First-principles data

Zr3Co3Zn2Hg (No. 38), -1.5% biaxial strain in the (001) plane / DFT (PBEsol) / lattice constant a 6.540 Å / lattice constant b 11.80 Å / lattice constant c 7.152 Å / density 9.406 g/cm³ / mean distance to the nearest neighbour 2.538 Å / shortest distance from Zr to its first shell of neighbours 2.614 Å
SnTe2 (No. 205) / DFT (r2SCAN) / lattice constant a 7.601 Å / density 5.656 g/cm³ / mean distance to the nearest neighbour 2.919 Å / shortest distance from Sn to its first shell of neighbours 3.206 Å / longest distance from Sn to its first shell of neighbours 3.206 Å